First-principles data

When a C atom (bonded to 3 H and N; one of 4 alike) of intact adsorbed SiH2(NMe2)2 on bare Si(100) slab with p(2×2) dimer buckling (surface concentration Γ = 0.85 nm⁻²) is calculated with r2SCAN ΔSCF on r2SCAN+rVV10 geometries (remark: its lab check passed, but had no case like this; partly dissociated, with a bond stretched by over 18%), the C 1s binding energy (referenced to the vacuum level of the adsorbate-free surface, calibrated to one measured line) is 291.14 eV.
We ran r2SCAN on interstitial H in non-crystalline Ga-Zn oxide of metal ratio Ga:Zn = 5:1 (mean over O[1Ga+2Zn] environments) (remark: a learned potential made the glass; not checked against measurements) and found that its relative energy with respect to the average oxygen site, charge +1 is -0.46 eV.
We ran r2SCAN on r2SCAN+rVV10 geometries on a B atom (bonded to 3 H, and to 3 Cu of the surface) of intact adsorbed BH3 on bare (111)-oriented copper surface (surface concentration Γ = 1.14 nm⁻²) and found that its ground-state q<sub>Bader</sub>(B) is 1.28 e, its Bader charge on B in the core-hole state, including the charge of the hole is -0.43 e and its gain in QTAIM electron population of the adsorbate due to the core hole (exaggerates the charge transfer) is 0.97.
We ran harmonic transition-state theory on optB88-vdW//rev-vdW-DF2 on the reaction HI* → H* + I* on Al/Ni-terminated NiAl(110) precovered with 4.3 I per nm² (A = 0.94 nm²) (remark: the same calculation in rev-vdW-DF2 missed its lab check on clean surfaces' barriers) and found that its log10 of the rate constant of the forward reaction in s⁻¹ at 200 °C is 13.0, its log10 of the rate constant of the forward reaction in s⁻¹ at 300 °C is 12.9, its log10 of the rate constant of the forward reaction in s⁻¹ at 400 °C is 12.8 and its log10 of the backward rate constant in site⁻¹ s⁻¹ at 300 °C and unit coverages is 4.9.
When an O atom (bonded to 4 In; 3.36 Å from the defect) at an O vacancy holding one H (charge +1; as H on metal; the missing O was bonded to 3 In and 1 Ga; nearest metals In at 2.2 Å, In at 2.2 Å, In at 2.3 Å, Ga at 2.4 Å and In at 3.1 Å) in amorphous In-Ga-Zn oxide (In:Ga:Zn = 4:1:1) is calculated with r2SCAN (remark: not checked against measurements; a learned potential made the glass; without the cell's charged background, about 0.2 eV higher per unit of positive charge; with the core hole its sign may differ), the initial-state ΔBE(O 1s) vs. the O mean in the defect-free film is -0.19 eV and the O 1s binding energy shift in the initial-state approximation, relative to the same atom without the defect is 0.07 eV.
We ran ωB97X-D3(BJ) on gaseous WOF4(NHMe2)⁻ (doublet, anion of: (dimethylamine)tetrafluorooxotungsten) and found that its spin population (Hirshfeld) of the oxygen atom is -0.03, its spin population (Hirshfeld) of each fluorine atom is 0.05 and its Hirshfeld spin population on the dimethylamine ligand is 0.
We ran ωB97M-V/SMD//B3LYP-D4 on the intermediate in the aqueous cleavage of the Si-Br bond of SiH(SiH3)2-Br (a cluster model of silicon after a halogen's etch) by HF2⁻ (3 further explicit waters, etchant at 1 mol/L, associative path; at this point: adduct) and found that its Wiberg bond index of the Si–Br bond to the leaving group is 0.30, its IAO net charge q(Si) of the central atom is 0.60 e, its intrinsic atomic orbital (IAO) charge of the departing bromine is -0.71 e and its WBI(Si–F, new bond) is 0.44.
When Si–O bond cleavage in SiF<sub>3</sub>-OPO(OH)<sub>2</sub> (a cluster model of phosphosilicate glass) by HF in aqueous solution (3 extra explicit H2O, [etchant] = 1 M, associative alternative to the lowest pathway found) is calculated with PBE0-D3(BJ)/SMD//B3LYP-D4 (remark: this method missed its lab check; rough, as a constrained structure stands in for a saddle; a structure keeps a stray imaginary mode), the largest free energy barrier at 25 °C measured from the reactants or any preceding minimum is 38.9 kJ mol⁻¹.
When an anatase TiO<sub>2</sub> supercell of 16 formula units with 1 Al and 1 P substituting for Ti (stress-free P1 structure, lowest-energy arrangement identified, parent anatase axes, a ≤ b) is calculated with LDA (remark: not checked against measurements; one mode may be slightly unstable; includes local shifts around the defects), the avg. Ti polar shift ∥ a is 0.013 angstrom, the site-averaged Ti polar displacement δ<sub>b</sub> is 0.007 angstrom and the mean polar displacement Δ_Ti along c is 0.011 angstrom.
We ran HSE06 on interstitial Mo in monoclinic HfO2 (P21/c) (net spin 2 μB at charge +4 and 1 μB at charge +3) (remark: the spin is unsure; an unsure charge correction; such energies were too low in their lab check) and found that its vertical PL energy, conduction band electron captured by the defect at q = +4 is 2.95 eV and its Franck-Condon photoionization energy for electron release from charge +3 is 4.64 eV.
When a Zn atom (bonded to 4 O; 3.99 Å from the defect) at interstitial H (charge -1; as a hydroxyl; nearest metals Zn at 2.5 Å, Ga at 2.5 Å, In at 2.6 Å, Zn at 2.6 Å and Zn at 2.9 Å) in amorphous mixed oxide of indium, gallium and zinc in the atomic proportions 1:3:6 is calculated with r2SCAN (remark: not checked against measurements; a learned potential made the glass; metals trap two of the electrons, and in HSE06 such forms are almost never as stable as charge +1; includes a lasting rearrangement of the glass; without the cell's charged background, about 0.2 eV higher per unit of positive charge; with the core hole its sign may differ), the initial-state ΔBE(Zn 1s) vs. the Zn mean in the defect-free film is -0.24 eV and the Zn 1s binding energy shift in the initial-state approximation, relative to the same atom without the defect is 0.02 eV.
When bond scission in CH<sub>2</sub>C* to give CH<sub>2</sub>* and C* on the RhSi(011) slab terminated by Si atoms (structure type MnP, bulk cell with b < a < c) is calculated with rev-vdW-DF2 (remark: this method missed its lab check), the activation energy (E<sub>a</sub>) relative to the adsorbed reactant state is 2.07 eV.
When the reaction C (adatom) + Si (top layer) → C (top layer) + Si (adatom) (an adatom's exchange into the top layer) on clean Si(001)-2x1 with its in-plane lattice constant changed by −3.0% (surface supercell of 2.22 nm²) is calculated with RPBE//r2SCAN+rVV10 (remark: not checked against measurements), the energy of reaction is -0.53 eV.
We ran PBE0-D3(BJ)/SMD//B3LYP-D4 on the aqueous reaction of the HF<sub>2</sub>⁻ ion with Hf(OH)<sub>3</sub>-NH<sub>2</sub> (a model cluster for the oxidised surface of hafnium nitride) that breaks the Hf–N bond (3 additional explicit water molecules, 1 M etchant, pathway in which the metal first binds the incoming group) (remark: this method missed its lab check; the change with temperature is unreliable; the metal has fewer neighbors than in many solids, so may react far more easily than its film; the metal may hold too few waters; ωB97M-V's barriers on metals are below measured ones) and found that its base-10 logarithm of the per-bond Eyring rate in s⁻¹ at 80 °C and an etchant concentration of 1 mol L⁻¹ is 5.3.
When Ga diffusion along the Σ5 (210)[001] symmetric tilt grain boundary in fcc Al is calculated with RPBE (remark: the same calculation in r2SCAN missed its lab check), the Q = E<sub>f</sub> + E<sub>m</sub> along [001] (E<sub>f</sub> = 0 if no defect must form) is 0.54 eV and the Q = E<sub>f</sub> + E<sub>m</sub> along [1-20] (E<sub>f</sub> = 0 if no defect must form) is 0.79 eV.
When the initial uptake of tricarbonyl(cycloheptatriene)molybdenum after the inhibitor pyridine (100 Pa; a full layer wherever it stays) on Mo(110) (clean) vs. a-SiO<sub>2</sub> (4.1 OH nm⁻²) (P<sub>prec</sub> = 10 Pa) is calculated with transition-state theory on optB88-vdW//r2SCAN+rVV10 (no better than guessing on published processes) (remark: r2SCAN+rVV10 missed its lab check on sticking probabilities; first steps on ideal surfaces, not a film's selectivity; one patch of a glass that a learned potential made; the limits are for a further step that takes 1 s or no time; the slab has a lower form; this approach missed its lab check on selectivity; uptake on Mo(110) is rough; uptake on SiO2 may be too low), the minimum log10 ratio of the uptake rate on Mo(110) to that on SiO<sub>2</sub> at 150 °C is -39.7, the minimum log10 ratio of the uptake rate on Mo(110) to that on SiO<sub>2</sub> at 250 °C is -30.7, the minimum log10 ratio of the uptake rate on Mo(110) to that on SiO<sub>2</sub> at 350 °C is -26.1, the upper limit of the log10 uptake-rate ratio Mo(110)/SiO<sub>2</sub> at 150 °C is -36.0, the upper limit of the log10 uptake-rate ratio Mo(110)/SiO<sub>2</sub> at 250 °C is -27.1 and the upper limit of the log10 uptake-rate ratio Mo(110)/SiO<sub>2</sub> at 350 °C is -21.0.
When N on O's site next to a vacancy of O in alpha-Al2O3 (R-3c) (charge +2, spin 1/2, about C1 symmetry, nucleus: Al with 5 O at 1.86 to 1.97 Å and 1 N at 2.00 Å, 2.0 Å from the atom with the most spin) is calculated with DD-PBE0 on HSE06 geometries (remark: the isotropic part lacks core polarization), the isotropic component of the aluminum-27 hyperfine interaction is -10.3 MHz and the ²⁷Al dipolar hyperfine coupling b (A<sub>∥</sub> = a<sub>iso</sub> + 2b) is 2.34 MHz.
We ran RPBE//rev-vdW-DF2 on the dissociation of adsorbed Ta(CH<sub>3</sub>)Cl to adsorbed TaCl and CH<sub>3</sub> on N-terminated ε-TaN(10-11) and found that its activation energy (E<sub>a</sub>) relative to the adsorbed reactant state is 0.69 eV.
We ran transition-state theory on ωB97M-V//r2SCAN+rVV10 on the reaction N-[C4H8O]* + HfCp(NMe2)3 → N-Hf(C5H5)(NMe2)2* + [C4H8O]NMe2* (HfCp(NMe2)3 = (cyclopentadienyl)tris(dimethylamido)hafnium) at a full inhibitor layer of butanal (bound by butanal → C4H8O*; 0.9 per nm²) on amorphous Si3N4 with 4.3 NH2 and 4.3 NH per nm² (1.16 nm² cell, gas at 10 Pa) (remark: not checked against measurements; a structure isn't fully relaxed; from a constrained structure, not a true saddle; its edge-sharing tetrahedra may be unusually reactive; one patch of a glass that a learned potential made; the final products' energy is unknown; the slab has a lower form; with estimated vibrations) and found that its log10 of the site-normalised net rate (s⁻¹) at 150 °C, parallel reactions not considered is -59.0, its log10 of the site-normalised net rate (s⁻¹) at 250 °C, parallel reactions not considered is -48.3 and its log10 of the site-normalised net rate (s⁻¹) at 350 °C, parallel reactions not considered is -41.2.
We ran HSE06 on r2SCAN geometries (VASP) on carbon replacing gallium at the intrinsic stacking fault on the (111) plane in gallium(III) phosphide (F-43m, no. 216) (defect charge of +1) (remark: not checked against measurements; uncertain by about 0.005 eV from the potential step across the fault) and found that its dopant segregation energy at the site closest to the fault plane, taken from the side of the polar fault with the lower dopant energy, negative values meaning segregation is favored is 0.016 eV and its minimum segregation energy over sites near the planar fault, for the side of the polar fault on which the defect has the lower energy, negative if bound to the fault is -0.030 eV.
When the TiSi<sub>2</sub>(131) surface step CH<sub>2</sub>C(ad) → CHC(ad) + H(ad) (Strukturbericht C54, Si/Ti-terminated, cell edges a < b < c) is calculated with harmonic transition-state theory on r2SCAN+rVV10//rev-vdW-DF2 (remark: the same calculation in rev-vdW-DF2 missed its lab check on barriers), the log10 of the rate constant of the forward reaction in s⁻¹ at 200 °C is 3.0, the log10 of the rate constant of the forward reaction in s⁻¹ at 300 °C is 4.9, the log10 of the rate constant of the forward reaction in s⁻¹ at 400 °C is 6.2 and the log10 of the backward rate constant in site⁻¹ s⁻¹ at 300 °C and unit coverages is 7.9.
When the gas-phase dissociation Si(NH2)(NMe2)⁺ → Si(NMe2)⁺ + NH2 is calculated with ωB97M-V//ωB97X-D3(BJ) (remark: not checked against measurements), the dissociation energy at 0 K is 2.54 eV.
When missing O atom near the interface of amorphous Al<sub>2</sub>O<sub>3</sub> with amorphous SiO<sub>2</sub> (site in the amorphous SiO<sub>2</sub> film, 5.9 Å off interface 1, CN = 2 (Si)) is calculated with HSE06 (remark: one site in one model; shallow levels aren't counted), the stable charge state q at E<sub>F</sub> = E<sub>V</sub> (amorphous Al<sub>2</sub>O<sub>3</sub>) is 2 e and the thermodynamically stable charge state for E<sub>F</sub> at the a-Al<sub>2</sub>O<sub>3</sub> CBM is 0.00 e.
When a single Mo adatom on one layer of pseudomorphic Nb on Ta(110) is calculated with PBEsol (remark: not checked against measurements; the added element's arrangement is assumed), the minimum activation energy for surface diffusion by hopping is 0.437 eV.
We ran B3LYP-D4/C-PCM on the second intermediate in the aqueous cleavage of the Si-Si bond of Si(SiH3)2(OH)-SiH3 (a cluster model of silicon) by OH⁻ (3 further explicit waters, etchant at 1 mol/L, associative path; at this point: with the bond broken and a new group on the center) and found that its Si–Si_LG distance (LG: leaving group) is 4.165 angstrom.
When Si on Te's site in 2H-MoTe2 (P63/mmc) (with the pure elements as reservoirs) is calculated with r2SCAN+rVV10 with HSE06 band edges (remark: not checked against measurements), the formation energy with the Fermi level at midgap is 1.64 eV and the most stable charge state with the Fermi level at midgap is 0.00 e.
When the electron-induced fragmentation of a free Ge(CF<sub>3</sub>) molecule into a singly charged germanium cation, neutral CF<sub>3</sub> and 2 outgoing electrons is calculated with PBE0-D3(BJ)//ωB97X-D3(BJ) (remark: not checked against measurements), the thermodynamic energy threshold E<sub>thr</sub> at 0 K is 10.30 eV.
We ran r2SCAN on wurtzite GaN co-doped with Mg (8.33% of cation sites) and Zr (8.33% of cation sites) ((0001) thin film under -2% biaxial strain, one quasirandom Ga<sub>40</sub>Mg<sub>4</sub>Zr<sub>4</sub>N<sub>48</sub> supercell, monodomain state) (remark: not checked against measurements) and found that its e33 is 0.85 C/m², its e31 is -0.64 C/m², its e15 is -0.41 C/m² and its e31,f piezoelectric coefficient of a substrate-clamped film is -0.90 C/m².
When the recoil ejection of F from the surface of fluorinated monoclinic ZrO2(001), with 7.5 bridging F per nm² (kick along the outward normal to the F atom, which has 2 F-Zr bonds to the surface and is outermost, 1.07 nm² cell at 0 K) is calculated with HSE06 on r2SCAN geometries (remark: not checked against measurements), the ΔE for removal of neutral F to infinity (all atoms frozen) is 6.83 eV.
We ran PBE0-D3(BJ)//ωB97X-D3(BJ) on e + BCl<sub>2</sub>(NCO) → Cl + BCl(NCO)+ + 2e (dissociative ionization, gas phase) (remark: not checked against measurements) and found that its thermodynamic energy threshold E<sub>thr</sub> at 0 K is 12.03 eV.
When the H–vacancy complex in molybdenum (Im-3m, no. 229) (vacancies in thermal equilibrium, H<sub>2</sub> partial pressure of 1 bar, neglecting compound formation) is calculated with r2SCAN+rVV10 on rescaled r2SCAN geometries (remark: not checked against measurements), the log₁₀ c<sub>eq</sub> (dissolved H atoms per host atom, T = 100 °C) is -38.5, the log₁₀ c<sub>eq</sub> (dissolved H atoms per host atom, T = 400 °C) is -22.2 and the log₁₀ c<sub>eq</sub> (dissolved H atoms per host atom, T = 800 °C) is -14.6.
When the reaction Si-Si + HF → Si-F + H-Si of one molecule with one Si-Si bond in a-Si:H with C_H = 10 at.% (simulation cell: H<sub>12</sub>Si<sub>108</sub>) (for a typical Si–Si bond of 2.37 Å, with 4 Si neighbors on the attacked atom and 4 on the leaving atom, whose other bonds make angles of 90°, 96° and 116° with this bond) is calculated with PBE0-D3(BJ) on r2SCAN+rVV10 geometries (remark: not checked against measurements; a learned potential made the glass; some cells of the glass have a lower form), the E(pre-reaction complex) − E(empty glass) − E(free molecule) is 0.99 eV.